Calculated properties

Compound  Space group  Case  Theory  Remark  Substitution energy E_sub [eV]
brucite-type H₂CdO₂  -  aluminum atom occupying a cadmium lattice site (Al_Cd), biaxially strained by +1% in the ordered crystal's own (0001) plane, 1 out of 6  LDA  -  -3.14
orthorhombic Mg₃SSeTe  Imm2  bromine atom occupying a sulfur lattice site (Br_S), 1/5 substitution  RPBE  doubtful: it includes the strain energy of another functional's geometry  1.74
bütschliite K₂CaC₂O₆  -  barium atom occupying a potassium lattice site (Ba_K), 1/8 substitution  TPSS  doubtful: it includes the strain energy of another functional's geometry  0.98
monoclinic GeSi₄  Cm  bismuth atom occupying a germanium lattice site (Bi_Ge) (site 2 of 2), 1/6 substitution  MACE-MPA-0 (machine-learned potential)  -  1.23